First-principles data

Compound	Symmetry	Method	L*	CIELAB a* (+ red, − green)	CIELAB b*	CIELAB chroma C*
Ga4Ca3Ge2	P-62m	DFT (r2SCAN)	83	-1	0.00	1
Ti2Pu2O5S2	I4/mmm	DFT (r2SCAN)	50	-2	-3	3